Ag diffusion along the coincidence interface of Cu(111) with N-terminated wurtzite AlN(000-1), domain-matched at 13:9 surface unit cells, 13.9° twist, AlN carrying strains of -2.2% and -2.2% by PBEsol (remark: the same calculation in r2SCAN missed its lab check; an idealized interface; the cell's two interfaces act on each other across the thin layer) => Em of the substitutional Ag–Cu vacancy pair along [-101] 1.31 eV, Em of the substitutional Ag–Cu vacancy pair along [1-21] 1.31 eV, migration energy of the Ag interstitial or interstitialcy along [-101] 0.91 eV, migration energy of the Ag interstitial or interstitialcy along [1-21] 0.91 eV